LuHfNO2 (Imma), at 2.5 GPa by DFT (PBEsol) -> electron effective mass 0.35 m_e
C6H6N4O2 (P-1) by rVV10 (remark: doubtful) -> electron effective mass 2.76 m_e
K5AuO2Se (P4/mmm) by DFT (PBEsol) -> electron effective mass 0.94 m_e
orthorhombic potassium metaaluminate, +1.6% biaxial strain parallel to (001) by DFT (PBEsol) -> electron effective mass 0.42 m_e
NaLaRuH6 (F-43m) by DFT (PBEsol) -> electron effective mass 0.69 m_e
Xe (xenon) (Im-3m) by HSE06+D3 -> electron effective mass 0.45 m_e
chalcopyrite zinc silicon diarsenide, uniaxial strain ∥ [001]: +3.6%, transverse dimensions constant by N12 -> electron effective mass 0.06 m_e
Ga2In3N5 (C2/m) by DFT (PBEsol) -> electron effective mass 0.22 m_e
RbKPb2Bi2 (P3m1) by hybrid DFT (HSE06) (remark: doubtful) -> electron effective mass 0.91 m_e
C4H7BrINTe2 (Cc) by hybrid DFT (HSE06) (remark: doubtful) -> electron effective mass 3.91 m_e
monoclinic Cu2SiS3 (Cc), at 10 GPa by DFT (r2SCAN) -> electron effective mass 0.48 m_e
Hg3Mg5S7Se (P3m1), +2% biaxial strain parallel to (0001) by DFT (LDA) -> electron effective mass 0.13 m_e